r2SCAN meta-GGA gives Al on Si's site next to C on Si's site in 4H-SiC (P63mc) (4H polytype, charge -1, on the Si site with 4 C at 1.88 to 1.89 Å) (remark: such values missed their lab check) an initial-state C 1s binding-energy shift from the perfect crystal (one atom 1.0 Å from the defect's centre) of -0.33 eV, an initial-state C 1s binding-energy shift from the perfect crystal (one atom 1.5 Å from the defect's centre) of 3.12 eV, an initial-state C 1s binding-energy shift from the perfect crystal (mean over 2 atoms 2.3 Å from the defect's centre) of 0.41 eV, an initial-state C 1s binding-energy shift from the perfect crystal (mean over 2 atoms 2.5 Å from the defect's centre) of -1.11 eV, an initial-state Si 2p binding-energy shift from the perfect crystal (mean over 4 atoms 2.6 Å from the defect's centre) of -0.46 eV and an initial-state C 1s binding-energy shift from the perfect crystal (one atom 3.1 Å from the defect's centre) of 0.40 eV.